Calculated properties

## ordered In₀.₅Al₀.₅P in P3m1, (112̄0) surface plane, 10.0 Å slab
DFT-LDA results
IP: 5.6 eV

## AgGeNaS₃ in P2₁
DFT (PBE) results
ΔE_f: -0.5 eV atom⁻¹

## MgS₃Sb, ultrathin sheet
PBE+D3 results
computed band-gap energy: 1.5 eV

## Al₂NP in P3m1, (112̄0) surface plane, 3.5 Å slab
PBE+D3 results
IP: 5.7 eV

## CNTi₂ in P3̄m1, point defect Hf_Ti, doped with 25% hafnium
DFT (PBE) results
density of electronic states g(E) within roughly 0.4 eV on either side of the Fermi level: 0.343 states/eV per atom

## NiSi, (100)-cut slab, roughly 8 Å in thickness, outermost Si sites occupied by Ge
DFT (PBE) results
vacuum work function: 4.7 eV

## LaOSbZn in P4/nmm, point defect V_Sb (q = 0), pure-element reservoirs, 32-atom supercell
r2SCAN meta-GGA results
remark: doubtful
formation enthalpy: 1.9 eV

## α-N₄Si₃, point defect S_N (site 4 of 4), site fraction 1/16
r2SCAN meta-GGA results
unit-cell parameter a: 7.830 Å
cell length c: 5.661 Å
average nearest-neighbor distance at the 3-coordinate dopant site: 2.168 Å
ΔV_atom/V_atom: 2.851 %

## LiNbO₃ in C2/c, (001) surface plane, 9.8 Å slab
r²SCAN+D3(BJ)-ATM results
IP: 6.5 eV

## Al3PAs2 in Imm2, neutral Li interstitial, 30-atom cell
DFT (PBE) results
maximum atomic displacement in the host lattice: 0.067 Å

## 4H diamond (C) in P6₃/mmc, (0001) surface plane, H-terminated 4.1 Å slab
PBEsol+D3(BJ) results
IP: 4.0 eV

## CdMg₂O₄Zn in Pmm2, point defect V_O (q = 0) (site 2 of 4), pure-element reservoirs, 32-atom supercell
r²SCAN+D3(BJ)-ATM results
formation enthalpy: 5.6 eV